Computed values

unsupported ultrathin film of rutile-phase TiO$_{2}$ (P42/mnm) consisting of 6 cation planes parallel to (110), bare by HSE06 on r²SCAN+rVV10 geometries (remark: not checked against measurements; these methods wrongly put other TiO2 phases below rutile) -> energy relative to the bulk rutile (P42/mnm) phase 101.6 meV per cation